Simulation summary

tetragonal HfO2, substitutional S on the O site | HSE (remark: this charge state isn't settled) | S–Hf nearest-neighbour bond length for charge -2 2.40 Å | magnitude of the S displacement from its lattice site for defect charge -2 0.44 Å | S–Hf nearest-neighbour bond length for charge -4 2.38 Å | magnitude of the S displacement from its lattice site for defect charge -4 0.32 Å